Computed values

With r2SCAN, we obtain for CaLaCo4Ge4 [P4/mmm] a volume of 16.5 Å³/atom.

Calculations on MgNbOsAl [F$\bar{4}$3m] with PET-OMat-S (machine-learned potential) (remark: without LO-TO splitting) yield a top optical phonon of 349 cm-1.

With HSE06, we obtain for YNbIr$_{2}$Sb$_{2}$ [Pmn2$_{1}$] a calculated band gap of 1.26 eV.

Calculations on ordered CdSe$_{0.5}$Te$_{0.5}$ [P3m1] ((11$\bar{2}$0) plane strained biaxially by +3%, remaining dimensions unchanged) with HSE06 yield a calculated band gap of 0.81 eV.

With LDA, we obtain for ZrSnS$_{2}$Te$_{2}$ [P$\bar{3}$m1] (remark: doubtful) a density of states within about 0.2 eV of the Fermi level of 0.444 states/eV per atom.

With r2SCAN+D3(BJ), we obtain for NbV$_{2}$Se$_{4}$Te$_{2}$ [P3m1] a density of states within about 0.2 eV of the Fermi level of 0.382 states/eV per atom, a spin polarisation near the Fermi level of 15.69 % and a largest spin moment on one atom of 1.158 μB.

Calculations on RbCuF$_{6}$ [R$\bar{3}$] (in the unit cell of RbAuF$_{6}$) with PBEsol+DMFT yield a largest lasting moment of a d shell in the paramagnet of 0.000 μB and a largest instantaneous moment of a d shell of 1.104 μB.

With r2SCAN, we obtain for Pt$_{5}$Cu [P$\bar{6}$2m] a lattice constant a of 4.733 Å, a lattice constant c of 4.593 Å, a density of 19.36 g/cm³, a mean distance to the nearest neighbour of 2.732 Å, a shortest distance from Pt to its first shell of neighbours of 2.732 Å and a longest distance from Pt to its first shell of neighbours of 2.787 Å.

Calculations on LaAu2Si2 [P4/nmm] with PET-OMat-S (machine-learned potential) (remark: without LO-TO splitting) yield a top optical phonon of 314 cm-1.

With PBEsol+SOC, we obtain for Mn2CuSi [F-43m] (remark: doubtful) a net moment of 0.25 μB/atom.

With SCAN0, we obtain for high-pressure clinoenstatite (magnesium metasilicate) [C2/c] (applied [001]–[010] shear of +1.8%) a calculated smallest direct gap of 7.965 eV. In the lab, unstrained MgSiO3 (enstatite, Pbca) shows a band gap of 8.8 eV (300 K, normal-incidence specular reflectance).

Calculations on Li$_{2}$HAsS$_{4}$ [P1] with HSE06 yield a mean electron mass of 0.98 m_e.